Al$_2$VO$_5$ (C2/c), temperature: 300
functional: r²SCAN+U
remark: without scattering by spins
phonon thermal conductivity κ$_{ph}$ in the direction where it is highest, from the Boltzmann equation with r2SCAN+U at room temperature: 16.07 W/m-K
r2SCAN+U BTE mean phonon thermal conductivity at room temperature neglecting phonon-isotope scattering: 14.40 W/m-K
r2SCAN+U phonon thermal conductivity in the a direction at room temperature from Boltzmann transport theory: 13.08 W/m-K
lattice thermal conductivity along the b axis at room temperature (BTE, r2SCAN+U): 14.17 W/m-K
c-axis lattice thermal conductivity at room temperature from the Boltzmann transport equation with r2SCAN+U: 15.11 W/m-K

Ca$_2$(O$_2$)Cl$_2$ (C2/m)
functional: DFT-r2SCAN
volume per atom: 20.0 A^3/atom

LaYMg$_6$ (R$\bar{3}$m)
functional: DFT-r2SCAN
volume per atom: 25.2 A^3/atom

Na4Sn2Bi5 (P2/m), (102) surface
functional: r²SCAN+rVV10
remark: perhaps lowered by a distortion
surface formation energy: 0.32 J/m²

Ta$_4$Ru (2 3 1) (I4/m)
functional: DFT-r2SCAN
surface formation energy: 3.00 J/m²

Al2SnO5 (Pnnm)
functional: DFT-r2SCAN
crystal density: 4.19 g cm⁻³
signed distance to the hull of all other phases (positive above): 224 meV atom⁻¹
cohesive energy per atom: 5.63 eV per atom

SrLu$_2$S$_4$ (Pnma)
functional: HSE06+D3
calculated bandgap: 2.55 eV

Ag$_2$SiP$_2$ (I$\bar{4}$2d)
functional: DFT-r2SCAN
net magnetic moment μ: 0.00 μB/atom